{"compound": "CdGa2S3Se", "space_group": "P1", "method": "SOGGA", "calculated E_gap [eV]": 1.96}
{"compound": "VTiCN", "space_group": "R3m", "method": "r2SCAN", "calculated E_gap [eV]": 0.00}